Relaxed structures from a DFT study of these cases:
- an O vacancy with added N near the interface of amorphous HfO2 on monolayer WS2
- an O vacancy near the interface of amorphous HfO2 on monolayer WS2

They can include metastable forms and reference structures, such as a clean host or a free molecule. Learned potentials proposed many of the starting structures, and made any amorphous part.

A periodic cell (H8Hf46NO95S32W16, charge +1), relaxed in r2SCAN+rVV10:
198
Lattice="12.6808 0 0 0 10.9819 0 0 0 19.6542" pbc="T T T"
S 8.089 1.541 1.614
S 9.719 4.255 1.605
S 8.084 7.027 1.599
S 11.316 7.016 1.58
S 9.719 9.788 1.583
S 11.346 1.529 1.669
S 4.915 1.56 1.713
S 0.236 4.257 1.679
S 3.356 4.287 1.743
S 6.495 4.286 1.655
S 1.804 7.034 1.671
S 4.918 7.06 1.702
S 0.248 9.824 1.659
S 3.369 9.818 1.707
S 6.499 9.8 1.652
S 1.8 1.559 1.811
W 9.694 6.114 3.132
W 11.313 8.856 3.142
W 6.532 0.638 3.227
W 9.696 0.625 3.158
W 8.117 3.377 3.174
W 11.289 3.372 3.212
W 0.194 6.111 3.199
W 6.533 6.126 3.212
W 1.786 8.862 3.238
W 8.118 8.862 3.157
W 0.203 0.616 3.319
W 3.389 0.635 3.336
W 1.788 3.398 3.342
W 4.959 3.383 3.28
W 3.367 6.132 3.278
W 4.95 8.878 3.254
S 8.137 1.557 4.744
S 9.69 4.311 4.736
S 8.144 7.043 4.731
S 11.249 7.028 4.681
S 9.725 9.748 4.675
S 11.219 1.537 4.768
S 0.134 4.32 4.808
S 6.581 4.306 4.784
S 1.748 7.034 4.807
S 4.981 7.045 4.812
S 0.182 9.718 4.786
S 3.361 9.749 4.835
S 6.573 9.778 4.782
S 5.002 1.556 4.851
S 3.396 4.323 4.874
S 1.842 1.579 4.982
N 2.014 1.66 6.563
H 8.822 10.061 6.721
H 8.866 3.38 7.16
H 10.991 7.345 7.183
O 11.717 10.642 7.279
H 6.219 5.38 7.407
O 11.919 7.445 7.428
O 8.957 10.755 7.373
O 11.822 2.613 7.46
O 1.455 4.702 7.541
O 6.573 6.277 7.542
O 3.499 6.629 7.509
Hf 10.526 1.171 7.571
O 5.21 3.837 7.695
O 4.147 9.73 7.825
O 8.787 2.782 7.924
O 1.756 9.674 7.909
Hf 3.489 4.74 8.12
Hf 2.935 0.409 8.212
O 4.97 1.052 8.198
Hf 0.881 2.833 8.286
O 10.867 4.973 8.37
Hf 12.489 9.238 8.374
O 7.389 8.948 8.482
Hf 6.426 2.557 8.642
Hf 12.648 5.773 8.561
Hf 3.114 8.14 8.646
Hf 5.816 10.188 8.841
O 1.158 7.438 9.04
O 7.317 0.66 9.232
O 0.992 1.054 9.165
O 2.85 3.063 9.286
Hf 7.031 7.025 9.263
O 8.939 6.38 9.428
O 10.534 8.796 9.396
Hf 8.937 10.008 9.419
O 10.307 0.671 9.451
O 7.3 4.347 9.54
Hf 9.439 4.36 9.612
O 5.11 8.002 9.575
O 0.51 4.149 9.885
O 3.503 5.484 10.014
O 3.022 0.017 10.208
O 0.283 9.643 10.305
O 12.041 6.471 10.43
O 5.758 2.503 10.499
O 10.971 3.15 10.562
O 2.894 8.162 10.791
O 8.284 8.493 10.847
O 5.645 10.52 10.772
Hf 10.05 7.3 10.94
O 8.393 2.616 11.009
Hf 1.018 0.444 11.112
O 6.359 6.188 11.081
Hf 0.724 7.87 11.16
Hf 10.154 1.533 11.327
Hf 2.707 3.915 11.281
Hf 4.438 6.795 11.33
O 8.709 10.894 11.307
Hf 6.934 1.04 11.423
O 10.097 5.286 11.382
Hf 6.667 4.133 11.529
Hf 12.035 4.62 11.631
Hf 3.886 10.065 11.801
O 1.384 5.394 11.896
O 1.65 2.235 11.971
O 4.658 4.369 12.127
O 11.487 8.21 12.109
O 11.907 0.704 12.157
O 5.099 8.5 12.427
O 1.908 10.187 12.427
Hf 8.112 9.26 12.762
O 4.377 0.507 13.02
O 6.644 2.426 13.016
O 8.026 4.64 13.013
O 9.132 7.348 12.978
O 1.34 7.826 13.017
O 3.6 6.528 13.21
O 6.993 10.854 13.178
O 9.659 1.649 13.296
O 12.168 3.497 13.316
O 9.816 9.78 13.51
O 2.639 3.95 13.563
O 12.035 6.069 13.591
Hf 1.641 6.008 13.965
Hf 11.047 0.312 14.131
Hf 1.2 2.533 14.09
Hf 10.917 7.885 14.056
O 5.867 5.916 14.172
Hf 8.373 2.979 14.264
Hf 4.923 7.749 14.319
Hf 5.717 0.831 14.432
Hf 4.47 4.44 14.404
Hf 7.91 6.239 14.382
O 7.057 8.277 14.39
Hf 1.472 9.397 14.35
O 12.115 9.531 14.541
O 1.575 0.494 14.617
O 3.426 9.064 14.806
O 4.635 2.471 15.086
Hf 11.413 4.723 15.145
O 9.847 6.117 15.115
O 12.309 1.719 15.321
O 0.789 4.49 15.266
O 10.032 3.222 15.439
O 1.265 7.472 15.352
O 7.37 1.734 15.499
O 7.669 4.487 15.5
O 3.226 5.655 15.492
O 5.571 10.224 15.651
O 10.048 0.49 15.801
O 9.786 8.663 15.874
O 2.138 2.553 16.058
O 11.845 6.532 16.331
O 5.089 7.729 16.356
O 7.712 6.889 16.481
O 5.152 4.456 16.58
Hf 6.938 8.845 16.612
O 1.516 9.625 16.607
Hf 1.155 0.68 16.68
Hf 3.753 9.456 16.834
Hf 11.09 2.044 17.022
Hf 4.103 2.432 17.067
O 11.692 4.054 17.129
Hf 10.035 7.066 17.096
Hf 0.696 7.682 17.215
O 7.944 10.473 17.156
O 3.215 0.49 17.26
Hf 1.097 3.94 17.251
Hf 7.06 5.022 17.327
O 11.948 0.077 17.383
Hf 3.659 5.928 17.439
Hf 10.134 10.135 17.359
Hf 7.621 1.511 17.465
O 1.471 5.876 17.835
O 2.92 7.861 17.791
O 5.676 1.535 17.877
O 11.484 8.403 17.922
O 0.422 2.173 17.978
O 7.716 3.389 18.12
O 3.102 3.94 18.051
O 9.625 1.222 18.186
O 9.03 5.63 18.241
O 5.505 9.38 18.155
O 8.846 8.478 18.284
O 5.51 5.997 18.538
H 9.408 4.838 18.643
H 5.697 10.244 18.551
H 5.65 6.756 19.12
H 8.745 8.243 19.213

A periodic cell (H8Hf46NO95S32W16, charge +1), relaxed in r2SCAN+rVV10:
198
Lattice="12.6808 0 0 0 10.9819 0 0 0 19.6542" pbc="T T T"
S 1.437 1.201 1.533
S 4.575 1.207 1.545
S 7.735 1.202 1.488
S 10.954 1.201 1.505
S 9.35 3.942 1.486
S 12.545 3.945 1.506
S 6.148 3.956 1.522
S 1.444 6.691 1.532
S 7.737 6.693 1.504
S 10.948 6.683 1.482
S 3.023 9.445 1.542
S 6.159 9.437 1.547
S 9.354 9.444 1.51
S 12.552 9.446 1.496
S 3.007 3.95 1.568
S 4.562 6.704 1.579
W 9.337 0.295 3.042
W 9.342 5.781 3.042
W 10.958 8.517 3.039
W 3.003 0.286 3.114
W 6.172 0.288 3.094
W 12.529 0.279 3.083
W 1.42 3.026 3.107
W 4.592 3.033 3.116
W 7.758 3.038 3.05
W 10.938 3.044 3.057
W 3.001 5.776 3.133
W 6.174 5.78 3.099
W 12.526 5.775 3.071
W 1.431 8.521 3.089
W 4.591 8.528 3.128
W 7.759 8.517 3.073
S 7.77 1.216 4.622
S 10.905 1.208 4.598
S 9.346 3.958 4.61
S 12.504 3.954 4.641
S 7.781 6.693 4.634
S 10.92 6.69 4.602
S 9.37 9.426 4.582
S 12.52 9.427 4.625
S 1.407 1.195 4.672
S 4.593 1.199 4.676
S 3.003 3.938 4.694
S 6.201 3.946 4.654
S 1.404 6.695 4.668
S 4.601 6.689 4.689
S 2.996 9.433 4.679
S 6.199 9.441 4.672
H 11.39 7.51 6.829
H 8.664 9.812 6.781
H 8.611 3.338 6.999
O 11.749 10.78 7.209
O 11.335 2.725 7.265
O 8.935 10.553 7.328
Hf 10.316 1.111 7.396
H 6.028 5.517 7.384
O 12.183 7.639 7.365
O 6.566 6.318 7.519
O 8.476 2.687 7.707
O 1.298 4.696 7.657
N 1.547 1.884 7.808
O 5.092 3.953 7.835
O 3.299 6.578 7.795
O 4.25 9.844 7.834
O 1.854 9.924 8.01
O 5.101 1.152 8.195
Hf 3.075 0.624 8.398
Hf 3.309 4.625 8.446
Hf 12.578 9.478 8.371
Hf 0.087 3.193 8.522
O 11.224 5.003 8.511
Hf 6.441 2.679 8.579
O 7.492 8.898 8.573
Hf 0.195 6.094 8.668
Hf 3.186 8.294 8.671
Hf 5.936 10.185 8.844
O 0.94 1.42 9.205
O 1.201 7.794 9.198
O 7.418 0.648 9.263
O 10.3 0.755 9.344
Hf 7.135 6.921 9.259
O 9.132 6.469 9.421
O 10.681 8.863 9.437
O 7.451 4.548 9.532
O 5.222 8.067 9.55
Hf 9.033 10.008 9.452
Hf 9.598 4.458 9.67
O 3.194 3.114 9.804
O 0.752 4.498 10.04
O 3.04 0.244 10.334
O 3.571 5.59 10.275
O 0.29 9.99 10.307
O 11.33 3.139 10.384
O 5.999 2.601 10.501
O 12.223 6.684 10.602
O 3.025 8.419 10.797
O 5.638 10.643 10.752
O 8.667 2.815 10.918
O 8.447 8.566 10.922
Hf 10.213 7.384 10.995
O 6.422 6.256 11.127
Hf 1.119 0.696 11.177
O 8.871 0.01 11.325
Hf 10.3 1.616 11.257
Hf 4.545 7.036 11.315
Hf 0.781 8.273 11.257
Hf 7.066 1.069 11.364
O 10.272 5.314 11.364
Hf 2.998 4 11.573
Hf 6.838 4.207 11.569
Hf 12.279 4.78 11.738
Hf 3.954 10.236 11.896
O 12.005 0.848 12.192
O 1.742 2.374 12.172
O 1.521 5.379 12.173
O 11.568 8.449 12.175
O 4.932 4.257 12.373
O 1.892 10.293 12.436
O 5.175 8.676 12.498
Hf 8.254 9.343 12.815
O 6.909 2.441 12.978
O 8.18 4.737 13.04
O 9.297 7.427 13.027
O 4.427 0.685 13.093
O 1.488 7.943 13.064
O 7.026 10.876 13.103
O 9.792 1.78 13.243
O 3.751 6.606 13.175
O 12.258 3.617 13.418
O 12.116 6.21 13.629
O 9.908 9.92 13.598
O 2.85 4.021 13.799
Hf 11.148 0.463 14.146
Hf 1.831 6.146 14.059
Hf 11.044 8.012 14.13
Hf 1.324 2.664 14.211
O 6.014 6.041 14.236
Hf 8.528 3.065 14.286
Hf 5.876 0.932 14.432
Hf 8.045 6.337 14.421
Hf 5.026 7.829 14.358
O 7.189 8.376 14.415
Hf 1.571 9.524 14.424
Hf 4.679 4.519 14.531
O 12.224 9.684 14.583
O 1.719 0.607 14.701
O 3.533 9.167 14.841
O 4.818 2.542 15.192
Hf 11.545 4.835 15.182
O 9.966 6.2 15.185
O 0.933 4.633 15.346
O 12.438 1.817 15.395
O 1.335 7.618 15.408
O 7.511 1.823 15.514
O 10.168 3.316 15.474
O 7.762 4.566 15.514
O 3.45 5.908 15.526
O 5.702 10.354 15.654
O 10.17 0.617 15.83
O 9.919 8.753 15.896
O 2.255 2.653 16.169
O 11.966 6.645 16.393
O 5.234 7.881 16.389
O 7.839 6.979 16.495
Hf 7.072 8.948 16.625
O 5.276 4.556 16.655
O 1.625 9.736 16.675
Hf 1.265 0.785 16.762
Hf 3.882 9.572 16.868
Hf 11.203 2.156 17.075
Hf 4.229 2.51 17.145
Hf 10.148 7.156 17.142
O 8.073 10.589 17.145
O 11.807 4.164 17.176
O 3.332 0.589 17.34
Hf 1.21 4.052 17.331
Hf 0.8 7.8 17.281
O 12.05 0.184 17.445
Hf 7.199 5.123 17.352
Hf 10.241 10.242 17.367
Hf 7.738 1.611 17.495
Hf 3.793 6.054 17.499
O 3.056 7.981 17.834
O 1.599 5.997 17.874
O 5.804 1.62 17.955
O 11.569 8.511 17.976
O 0.519 2.284 18.053
O 7.837 3.486 18.145
O 3.234 4.071 18.09
O 9.724 1.324 18.219
O 8.896 8.568 18.246
O 5.636 9.549 18.154
O 9.153 5.712 18.269
O 5.684 6.164 18.532
H 5.813 10.437 18.505
H 9.525 4.922 18.68
H 5.857 6.95 19.065
H 8.787 8.452 19.196

A periodic cell (H8Hf46NO95S32W16, charge +2, net moment 1 μB), relaxed in r2SCAN+rVV10:
198
Lattice="12.6808 0 0 0 10.9819 0 0 0 19.6542" pbc="T T T"
S 1.467 1.207 1.545
S 7.76 1.207 1.493
S 10.983 1.205 1.508
S 9.378 3.946 1.489
S 12.575 3.948 1.51
S 6.175 3.96 1.528
S 1.474 6.696 1.536
S 7.763 6.698 1.506
S 10.976 6.687 1.482
S 9.382 9.448 1.509
S 12.582 9.451 1.5
S 4.604 1.212 1.555
S 3.037 3.954 1.577
S 4.59 6.712 1.587
S 6.186 9.445 1.554
S 3.052 9.452 1.55
W 9.364 0.299 3.043
W 9.37 5.785 3.044
W 10.986 8.522 3.04
W 3.033 0.291 3.125
W 6.201 0.294 3.104
W 12.557 0.282 3.09
W 1.449 3.034 3.117
W 4.622 3.038 3.126
W 7.786 3.043 3.054
W 10.967 3.049 3.06
W 3.029 5.783 3.139
W 6.203 5.785 3.103
W 12.554 5.78 3.072
W 1.46 8.525 3.094
W 4.62 8.535 3.136
W 7.787 8.523 3.076
S 7.802 1.223 4.629
S 10.93 1.21 4.599
S 9.375 3.963 4.613
S 12.53 3.963 4.644
S 7.81 6.699 4.636
S 10.947 6.695 4.601
S 9.399 9.43 4.583
S 12.546 9.429 4.628
S 1.434 1.201 4.682
S 4.622 1.204 4.686
S 3.033 3.946 4.704
S 6.233 3.952 4.66
S 1.43 6.699 4.671
S 4.631 6.694 4.694
S 3.024 9.436 4.687
S 6.23 9.445 4.679
H 11.442 7.475 6.793
H 8.689 9.828 6.759
H 8.692 3.381 7.036
O 11.363 2.717 7.224
O 11.785 10.793 7.223
O 8.944 10.563 7.324
Hf 10.335 1.103 7.38
H 6.072 5.507 7.358
O 12.207 7.621 7.368
O 6.567 6.328 7.522
O 1.307 4.647 7.719
O 3.269 6.621 7.74
O 8.569 2.782 7.793
O 5.131 3.952 7.815
O 4.261 9.868 7.864
N 1.409 1.788 8.009
O 1.869 9.972 8.038
O 5.137 1.16 8.186
Hf 3.173 0.612 8.433
Hf 3.357 4.682 8.379
Hf 12.582 9.46 8.372
O 11.242 4.999 8.518
Hf 6.487 2.705 8.592
Hf 12.637 3.254 8.595
O 7.508 8.9 8.569
Hf 0.225 6.106 8.679
Hf 3.195 8.306 8.68
Hf 5.977 10.192 8.84
O 0.79 1.42 9.216
O 1.214 7.804 9.2
O 7.43 0.666 9.256
O 10.31 0.762 9.335
Hf 7.129 6.932 9.261
O 9.126 6.465 9.408
O 10.692 8.868 9.422
Hf 9.051 10.014 9.448
O 7.421 4.557 9.548
O 5.215 8.06 9.544
O 3.096 3.095 9.65
Hf 9.561 4.457 9.663
O 0.725 4.494 10.102
O 3.563 5.58 10.216
O 3.034 0.268 10.338
O 0.292 9.983 10.306
O 11.278 3.146 10.368
O 5.973 2.604 10.492
O 12.211 6.697 10.582
O 5.641 10.648 10.739
O 3.026 8.408 10.806
O 8.635 2.805 10.914
O 8.45 8.573 10.912
Hf 10.201 7.385 10.992
O 6.42 6.272 11.132
Hf 1.095 0.645 11.247
O 8.864 0.014 11.317
Hf 10.273 1.612 11.261
Hf 4.534 7.008 11.328
Hf 0.77 8.259 11.27
Hf 7.061 1.087 11.371
O 10.253 5.32 11.359
Hf 2.918 3.994 11.498
Hf 6.796 4.219 11.58
Hf 12.247 4.813 11.782
Hf 3.975 10.216 11.895
O 1.728 2.366 12.135
O 11.985 0.842 12.195
O 1.521 5.416 12.155
O 11.557 8.447 12.17
O 4.864 4.296 12.303
O 1.904 10.271 12.443
O 5.192 8.663 12.48
Hf 8.236 9.338 12.812
O 6.867 2.46 12.977
O 8.163 4.733 13.031
O 9.283 7.425 13.019
O 4.42 0.664 13.09
O 1.459 7.941 13.077
O 7.024 10.889 13.1
O 9.77 1.777 13.241
O 3.734 6.631 13.185
O 12.252 3.604 13.409
O 12.095 6.196 13.609
O 9.89 9.914 13.596
O 2.824 4.019 13.747
Hf 1.823 6.142 14.064
Hf 11.022 8.014 14.133
Hf 11.125 0.46 14.163
Hf 1.315 2.66 14.209
O 5.995 6.028 14.212
Hf 8.509 3.067 14.288
Hf 5.863 0.924 14.442
Hf 8.03 6.331 14.416
Hf 5.03 7.835 14.359
O 7.18 8.369 14.411
Hf 1.559 9.511 14.443
Hf 4.65 4.514 14.509
O 12.208 9.683 14.576
O 1.699 0.603 14.686
O 3.527 9.163 14.832
O 4.794 2.538 15.17
Hf 11.527 4.83 15.19
O 9.953 6.199 15.176
O 0.917 4.625 15.336
O 12.422 1.817 15.392
O 1.33 7.608 15.415
O 7.496 1.816 15.508
O 10.153 3.313 15.469
O 7.75 4.565 15.507
O 3.424 5.872 15.521
O 5.693 10.334 15.648
O 10.148 0.616 15.837
O 9.909 8.75 15.896
O 2.242 2.653 16.154
O 11.951 6.646 16.38
O 5.219 7.862 16.387
O 7.826 6.971 16.49
O 5.263 4.548 16.635
Hf 7.062 8.937 16.638
O 1.612 9.732 16.669
Hf 1.253 0.783 16.757
Hf 3.872 9.565 16.868
Hf 11.191 2.15 17.081
Hf 4.219 2.511 17.134
Hf 10.133 7.151 17.143
O 8.062 10.58 17.141
O 11.795 4.161 17.174
O 3.321 0.585 17.322
Hf 1.199 4.048 17.328
Hf 7.186 5.114 17.349
Hf 0.787 7.792 17.289
O 12.04 0.177 17.434
Hf 10.228 10.236 17.38
Hf 7.729 1.602 17.494
Hf 3.782 6.046 17.494
O 3.041 7.972 17.826
O 5.793 1.617 17.937
O 1.583 5.99 17.872
O 0.509 2.278 18.046
O 11.554 8.502 17.979
O 7.836 3.477 18.132
O 3.221 4.064 18.083
O 9.716 1.309 18.223
O 8.878 8.561 18.246
O 5.622 9.535 18.153
O 9.138 5.706 18.264
O 5.668 6.139 18.528
H 5.799 10.417 18.519
H 9.509 4.923 18.689
H 5.839 6.897 19.099
H 8.768 8.431 19.195

A periodic cell (H8Hf46NO95S32W16, charge +2, net moment 1 μB), relaxed in r2SCAN+rVV10:
198
Lattice="12.6808 0 0 0 10.9819 0 0 0 19.6542" pbc="T T T"
S 9.583 4.121 1.548
S 11.18 6.879 1.532
S 9.588 9.646 1.547
S 4.799 1.416 1.636
S 7.959 1.397 1.555
S 11.197 1.388 1.582
S 0.1 4.133 1.59
S 6.367 4.147 1.594
S 1.673 6.892 1.607
S 4.791 6.911 1.647
S 7.957 6.886 1.55
S 3.249 9.649 1.621
S 6.38 9.648 1.602
S 0.104 9.668 1.581
S 1.668 1.41 1.706
S 3.23 4.149 1.67
W 9.566 0.489 3.105
W 7.985 3.233 3.115
W 11.171 3.232 3.135
W 0.066 5.972 3.14
W 9.566 5.974 3.086
W 7.989 8.717 3.117
W 11.184 8.713 3.096
W 0.051 0.473 3.207
W 3.267 0.464 3.23
W 6.405 0.489 3.167
W 4.828 3.236 3.211
W 1.634 3.264 3.238
W 3.235 5.989 3.215
W 6.404 5.98 3.159
W 1.662 8.725 3.167
W 4.824 8.73 3.197
S 11.126 6.883 4.642
S 9.594 9.614 4.635
S 8.004 1.416 4.69
S 11.104 1.403 4.691
S 0.016 4.173 4.738
S 6.446 4.156 4.726
S 9.57 4.159 4.673
S 1.622 6.899 4.744
S 8.014 6.895 4.685
S 0.057 9.597 4.71
S 6.442 9.634 4.733
S 1.726 1.407 4.814
S 4.857 1.402 4.775
S 3.253 4.171 4.798
S 4.847 6.896 4.758
S 3.233 9.606 4.77
N 1.798 1.471 6.379
H 8.886 10.025 6.727
H 11.067 7.434 7.082
H 8.878 3.43 7.167
O 11.698 10.658 7.222
O 11.79 2.594 7.311
H 6.234 5.447 7.413
O 11.974 7.526 7.4
O 8.951 10.742 7.367
Hf 10.502 1.176 7.547
O 6.648 6.323 7.528
O 1.395 4.798 7.558
O 3.459 6.646 7.603
O 5.275 3.953 7.754
O 4.172 9.866 7.829
O 8.781 2.823 7.922
O 1.765 9.838 7.94
O 5.077 1.14 8.188
Hf 3.492 4.73 8.159
Hf 2.984 0.627 8.275
Hf 0.753 2.943 8.317
O 10.978 4.968 8.434
Hf 12.519 9.336 8.381
O 2.837 2.755 8.472
O 7.431 8.952 8.527
Hf 6.499 2.633 8.648
Hf 0.013 5.899 8.583
Hf 3.111 8.28 8.591
Hf 5.876 10.245 8.807
O 1.15 7.591 9.051
O 0.907 1.168 9.215
O 7.382 0.695 9.253
Hf 7.084 7.005 9.279
O 10.343 0.696 9.445
O 10.589 8.82 9.431
Hf 8.98 10.017 9.439
O 9.017 6.412 9.45
O 5.132 8.021 9.528
O 7.361 4.438 9.581
Hf 9.497 4.388 9.659
O 0.639 4.185 9.936
O 3.595 5.235 10.134
O 3.039 0.191 10.245
O 0.287 9.765 10.33
O 5.821 2.551 10.509
O 12.142 6.511 10.508
O 11.065 3.168 10.573
O 2.908 8.256 10.712
O 5.651 10.565 10.738
O 8.338 8.507 10.881
O 8.466 2.668 10.987
Hf 10.111 7.328 10.976
Hf 1.033 0.542 11.132
O 6.323 6.202 11.106
Hf 4.443 6.939 11.241
Hf 0.74 8.013 11.19
Hf 10.202 1.562 11.328
O 8.76 10.921 11.325
Hf 6.982 1.055 11.411
O 10.173 5.31 11.409
Hf 6.726 4.154 11.583
Hf 2.838 3.993 11.673
Hf 12.117 4.639 11.66
Hf 3.915 10.189 11.827
O 1.427 5.383 12.03
O 1.759 2.303 12.063
O 11.53 8.283 12.143
O 11.959 0.788 12.205
O 4.796 4.179 12.381
O 5.055 8.555 12.43
O 1.929 10.239 12.428
Hf 8.166 9.288 12.783
O 4.42 0.621 13.024
O 6.781 2.409 13.027
O 8.087 4.679 13.043
O 9.197 7.382 13.014
O 1.427 7.879 13.026
O 3.648 6.488 13.103
O 6.986 10.841 13.15
O 9.705 1.697 13.3
O 12.227 3.556 13.38
O 9.851 9.834 13.551
O 2.695 4.01 13.741
O 12.096 6.144 13.664
Hf 1.683 6.088 14.035
Hf 10.966 7.94 14.098
Hf 11.072 0.368 14.162
Hf 1.229 2.563 14.19
O 5.929 5.948 14.219
Hf 8.441 3.018 14.3
Hf 4.915 7.727 14.31
Hf 5.793 0.886 14.442
Hf 7.963 6.287 14.414
O 7.069 8.309 14.378
Hf 1.514 9.46 14.374
Hf 4.577 4.468 14.524
O 12.162 9.598 14.555
O 1.638 0.544 14.667
O 3.467 9.099 14.817
O 4.695 2.487 15.167
Hf 11.469 4.779 15.199
O 9.9 6.163 15.16
O 0.848 4.56 15.348
O 12.357 1.754 15.378
O 1.263 7.554 15.382
O 7.423 1.778 15.533
O 10.095 3.263 15.474
O 7.709 4.528 15.527
O 3.353 5.857 15.485
O 5.61 10.318 15.684
O 10.09 0.547 15.839
O 9.851 8.708 15.898
O 2.166 2.591 16.129
O 5.142 7.807 16.345
O 11.895 6.56 16.415
O 7.76 6.941 16.492
O 5.196 4.507 16.627
Hf 6.973 8.896 16.596
O 1.563 9.673 16.641
Hf 1.19 0.716 16.744
Hf 3.805 9.506 16.845
Hf 11.127 2.087 17.074
Hf 4.145 2.442 17.135
Hf 10.081 7.113 17.136
O 11.731 4.09 17.188
O 7.987 10.516 17.169
O 3.252 0.53 17.326
Hf 1.133 3.984 17.326
Hf 0.734 7.739 17.264
O 11.983 0.119 17.431
Hf 7.121 5.074 17.355
Hf 10.167 10.178 17.39
Hf 7.661 1.549 17.506
Hf 3.711 5.995 17.47
O 2.978 7.917 17.819
O 1.532 5.931 17.866
O 5.724 1.579 17.955
O 0.459 2.209 18.046
O 11.525 8.459 17.966
O 7.764 3.434 18.143
O 3.156 3.998 18.074
O 9.658 1.26 18.23
O 5.557 9.411 18.163
O 9.077 5.668 18.264
O 8.879 8.517 18.295
O 5.581 6.107 18.532
H 5.755 10.268 18.57
H 9.456 4.871 18.653
H 5.739 6.931 19.01
H 8.77 8.31 19.228
